First-principles data

near-interface Si vacancy bearing 2 H atoms in the Si<sub>4</sub>O<sub>5</sub>N<sub>2</sub>/Si(001) stack, depth in Si = 3.4 Å, relative to interface 1 by r2SCAN (remark: one site in one model; a nearby site is lower; a lower state of another sort isn't counted; a broken-symmetry spin state; not checked against measurements) => defect passivation energy with chemical potentials set by H<sub>2</sub> molecules (Fermi energy at Si midgap, negative if exothermic) -1.84 eV
complex of one oxygen vacancy and 2 hydrogen atoms near the interface of amorphous SiO<sub>2</sub> with the β-Ga<sub>2</sub>O<sub>3</sub>(-201) substrate, at a depth of 1.0 Å inside the β-Ga<sub>2</sub>O<sub>3</sub>, measured from interface 1 by r2SCAN (remark: one site in one model; includes a wider rearrangement of the stack; its depth differs with its charge; not checked against measurements) => passivation reaction energy (negative if exothermic) exchanging atoms with H2 molecules (Fermi level at mid-gap of β-Ga2O3) -0.70 eV
V_N–H complex near the Si<sub>3</sub>N<sub>4</sub>/polar GaN interface, 1.2 Å from the Ga-face GaN (0001) interface (interface 1) into the amorphous Si<sub>3</sub>N<sub>4</sub> by HISS (remark: one site in one model; the passivant doesn't stay bonded at the defect; not checked against measurements) => ΔE<sub>rxn</sub> for passivation at E<sub>F</sub> = (E<sub>C</sub> + E<sub>V</sub>)/2 of GaN (molecular H<sub>2</sub> reservoir, negative = exothermic) -0.60 eV
an O vacancy with added 2 H near the interface of SiO2 on the polar faces of 4H-SiC, 3.1 Å into the amorphous SiO2 from interface 1, the Si face, (0001), of 4H-SiC against SiO2 by HISS (remark: one site in one model; its depth differs with its charge; not checked against measurements) => passivation reaction energy referenced to H<sub>2</sub> molecules, with the Fermi level at midgap of 4H-SiC (negative = exothermic) -1.60 eV
complex of one oxygen vacancy and 2 hydrogen atoms near the interface of amorphous Al<sub>2</sub>O<sub>3</sub> with the β-Ga<sub>2</sub>O<sub>3</sub>(-201) substrate, d<sub>int</sub> = 3.1 Å (in a-Al<sub>2</sub>O<sub>3</sub>, from interface #1) by HISS (remark: one site in one model; a lower structure may be missing; the passivant doesn't stay bonded at the defect; its depth differs with its charge; not checked against measurements) => passivation reaction energy (negative if exothermic) exchanging atoms with H2 molecules (Fermi level at mid-gap of β-Ga2O3) -2.35 eV
O-vacancy–2H complex near the interface of an Al<sub>2</sub>SiO<sub>5</sub> overlayer on GaN(0001), 0.8 Å from the Ga-face GaN (0001) interface (interface 1) into the amorphous Al<sub>2</sub>SiO<sub>5</sub> by r2SCAN (remark: one site in one model; a lower structure may be missing; not checked against measurements) => ΔE<sub>rxn</sub> for passivation at E<sub>F</sub> = (E<sub>C</sub> + E<sub>V</sub>)/2 of GaN (molecular H<sub>2</sub> reservoir, negative = exothermic) -1.44 eV
Al on Si's site with added H near the interface of SiO2 on Si(001), 3.6 Å into the Si from interface 1 by HSE06 (remark: one site in one model; not checked against measurements) => defect passivation energy with chemical potentials set by H<sub>2</sub> molecules (Fermi energy at Si midgap, negative if exothermic) 0.20 eV
C on O's site with added H near the interface of amorphous SiO2 on amorphous InGaZnO4, 1.7 Å into the amorphous InGaZnO4 from interface 1 by HSE06 (remark: one site in one model; includes a wider rearrangement of the stack; an unsure charge correction; its depth differs with its charge; the passivant doesn't stay bonded at the defect; a nearby site is lower; a lower state of another sort isn't counted; not checked against measurements) => ΔE<sub>pass</sub> relative to H<sub>2</sub> molecules, E<sub>F</sub> at mid-gap of a-InGaZnO<sub>4</sub> (negative = exothermic) -1.87 eV